Simulation summary

## BaLiP (#187), neutral Li-site vacancy (V_Li), 54-atom cell
hybrid DFT (HSE06) results
remark: doubtful
net magnetic moment of the simulation cell (spin only): 1 Bohr magnetons

## GaInScN3 (#12), neutral Sc-site vacancy (V_Sc), 24-atom cell
DFT-PBEsol results
remark: doubtful
net magnetic moment of the simulation cell (spin only): 0.089 Bohr magnetons
maximum spin magnetic moment on a single atom: 0.018 Bohr magnetons

## AlYGeO5 (#55), N atom occupying an O lattice site (N_O) (next to 2 Ge), 1 in 20
r2SCAN+D3(BJ) results
net magnetic moment of the simulation cell (spin only): 1 Bohr magnetons
maximum spin magnetic moment on a single atom: 0.635 Bohr magnetons

## SrBaSe2O6 (#148), Sb atom occupying a Se lattice site (Sb_Se), 1 in 8
DFT (LDA) results
net magnetic moment of the simulation cell (spin only): 1 Bohr magnetons
maximum spin magnetic moment on a single atom: 0.195 Bohr magnetons

## LiAgAl2Se4 (I-4), Sn substituting for Al (site 2 of 2), 1 in 8
WC results
remark: doubtful
net magnetic moment of the simulation cell (spin only): 0.021 Bohr magnetons
maximum spin magnetic moment on a single atom: 0.003 Bohr magnetons

## Ta2ZrMgO8 (#3), neutral antisite Mg on the Ta sublattice (Mg_Ta) (site 2 of 2), 24-atom cell
DFT (r2SCAN) results
net magnetic moment of the simulation cell (spin only): 3 Bohr magnetons
maximum spin magnetic moment on a single atom: 0.773 Bohr magnetons

## β-InSe (P63/mmc), Ir substituting for Se, 1 in 16
rVV10 results
remark: doubtful
net magnetic moment of the simulation cell (spin only): 0.302 Bohr magnetons
maximum spin magnetic moment on a single atom: 0.064 Bohr magnetons

## α-CdP2, Ti atom occupying a Cd lattice site (Ti_Cd), 1 in 8
DFT (r2SCAN) results
net magnetic moment of the simulation cell (spin only): 2 Bohr magnetons
maximum spin magnetic moment on a single atom: 1.389 Bohr magnetons

## Al7P2As5 (#44), neutral P-site vacancy (V_P), 28-atom cell
DFT (r2SCAN) results
net magnetic moment of the simulation cell (spin only): 1 Bohr magnetons
maximum spin magnetic moment on a single atom: 0.104 Bohr magnetons

## wurtzite MgSe (#186), Sb atom occupying a Se lattice site (Sb_Se), 1 in 24
MGGAC results
net magnetic moment of the simulation cell (spin only): 0.994 Bohr magnetons
maximum spin magnetic moment on a single atom: 0.292 Bohr magnetons

## Mg3Cd3Se2Te4 (P3m1), V substituting for Cd (site 1 of 3), 1 in 9
MS0 results
net magnetic moment of the simulation cell (spin only): 3 Bohr magnetons
maximum spin magnetic moment on a single atom: 2.530 Bohr magnetons

## Na3VF6 (P21/c), Hg substituting for Na (7-fold site), 16.7% Hg
r2SCAN+D3(BJ) results
net magnetic moment of the simulation cell (spin only): 3 Bohr magnetons
maximum spin magnetic moment on a single atom: 1.301 Bohr magnetons

## YLaO3 (#187), N atom occupying an O lattice site (N_O), 1 in 18
DFT (r2SCAN) results
net magnetic moment of the simulation cell (spin only): 1 Bohr magnetons
maximum spin magnetic moment on a single atom: 0.757 Bohr magnetons

## EuHBr (#129), Na atom occupying a Eu lattice site (Na_Eu), 25% Na
DFT-PBEsol results
net magnetic moment of the simulation cell (spin only): 20 Bohr magnetons
maximum spin magnetic moment on a single atom: 6.507 Bohr magnetons

## Cr3InMg2S8 (#166), Cl atom occupying a S lattice site (Cl_S) (next to 3 Cr and 1 Mg), 1 in 16
DFT (r2SCAN) results
remark: not the ground state
net magnetic moment of the simulation cell (spin only): 19 Bohr magnetons
maximum spin magnetic moment on a single atom: 3.153 Bohr magnetons

## NaRb5O2Te (#123), neutral Te-site vacancy (V_Te), 36-atom cell
AM05 results
remark: doubtful: the moment doesn't fit the electron count, so bands are partly filled on this k-mesh
net magnetic moment of the simulation cell (spin only): 0.500 Bohr magnetons
maximum spin magnetic moment on a single atom: 0.006 Bohr magnetons

## gamma-GaSe, Cr atom occupying a Ga lattice site (Cr_Ga) (site 1 of 2), 1 in 14
rVV10 results
net magnetic moment of the simulation cell (spin only): 3 Bohr magnetons
maximum spin magnetic moment on a single atom: 2.859 Bohr magnetons

## zinc-blende GaP (F-43m), Zr substituting for Ga, 1 in 16
rMS-RPBEl results
net magnetic moment of the simulation cell (spin only): 1 Bohr magnetons
maximum spin magnetic moment on a single atom: 0.494 Bohr magnetons

## AlRuMnTi (#216), Mo atom occupying a Mn lattice site (Mo_Mn), 1 in 8
optPBE-vdW results
remark: doubtful
net magnetic moment of the simulation cell (spin only): 16.41 Bohr magnetons

## MgBeSi2As4 (I-4), neutral Si vacancy (site 2 of 2), 64-atom cell
vdW-DF2 results
remark: doubtful
net magnetic moment of the simulation cell (spin only): 0.151 Bohr magnetons
maximum spin magnetic moment on a single atom: 0.014 Bohr magnetons

## LaMgNO (#26), Au atom occupying a Mg lattice site (Au_Mg), 1 in 8
LDA (VWN) results
remark: doubtful
net magnetic moment of the simulation cell (spin only): 0.000 Bohr magnetons
maximum spin magnetic moment on a single atom: 0.000 Bohr magnetons

## Mg3Pb4S3Se4 (Cm), Sb substituting for Se (site 4 of 4), 1 in 12
hybrid DFT (HSE06) results
remark: doubtful
net magnetic moment of the simulation cell (spin only): 0.500 Bohr magnetons
maximum spin magnetic moment on a single atom: 0.138 Bohr magnetons

## Na2ZnSn2S6 (Fdd2), Sb substituting for Sn, 1 in 8
DFT (r2SCAN) results
remark: doubtful
net magnetic moment of the simulation cell (spin only): 0.500 Bohr magnetons
maximum spin magnetic moment on a single atom: 0.148 Bohr magnetons

## In2Si2O7 (Fd-3m), As substituting for O (4-fold site), 1 in 28
DFT-PBEsol results
net magnetic moment of the simulation cell (spin only): 1 Bohr magnetons
maximum spin magnetic moment on a single atom: 0.178 Bohr magnetons

## Al2In3NP4 (#8), neutral In-site vacancy (V_In) (next to 4 P), 30-atom cell
r2SCAN+D3(BJ) results
net magnetic moment of the simulation cell (spin only): 1 Bohr magnetons
maximum spin magnetic moment on a single atom: 0.307 Bohr magnetons

## Sr4RuGaO8 (Cmmm), neutral Sr vacancy (site 2 of 2), 28-atom cell
DFT-PBEsol results
remark: not the ground state
net magnetic moment of the simulation cell (spin only): 4 Bohr magnetons
maximum spin magnetic moment on a single atom: 1.096 Bohr magnetons

## Pt2BaP3 (#14), Co atom occupying a Pt lattice site (Co_Pt) (site 1 of 3), 1 in 8
PBEsol+SOC results
remark: doubtful: the moment doesn't fit the electron count, so bands are partly filled on this k-mesh
net magnetic moment of the simulation cell (spin only): 0.613 Bohr magnetons
maximum spin magnetic moment on a single atom: 0.413 Bohr magnetons
largest absolute orbital contribution to an atom's magnetic moment: 0.029 Bohr magnetons

## ZnHg2STe2 (#119), Sb atom occupying a S lattice site (Sb_S), 1 in 5
DFT (r2SCAN) results
remark: doubtful
net magnetic moment of the simulation cell (spin only): 0.250 Bohr magnetons
maximum spin magnetic moment on a single atom: 0.047 Bohr magnetons

## HfCoAl2 (P4/mmm), Ta substituting for Hf, 1 in 8
hybrid DFT (HSE06) results
remark: doubtful
net magnetic moment of the simulation cell (spin only): 7.825 Bohr magnetons

## Cd2Rb2SSe2 (#12), neutral Cd-site vacancy (V_Cd), 28-atom cell
DFT (r2SCAN) results
remark: doubtful
net magnetic moment of the simulation cell (spin only): 1.996 Bohr magnetons

## AgSe2O5 (P-1), neutral O vacancy (site 5 of 5), 32-atom cell
TM results
net magnetic moment of the simulation cell (spin only): 0.001 Bohr magnetons
maximum spin magnetic moment on a single atom: 0.000 Bohr magnetons

## FeSr2As2O6 (#12), neutral native O interstitial (O_i), 33-atom cell
GAM results
net magnetic moment of the simulation cell (spin only): 12 Bohr magnetons
maximum spin magnetic moment on a single atom: 3.632 Bohr magnetons